compound; symmetry; theory; absorption of a small sphere in water (400 to 700 nm) [μm²/μm³]; absorption of a small sphere in water (700 to 1350 nm) [μm²/μm³]
intermetallic Y6Rh5In; Immm; r2SCAN; 23; 6.9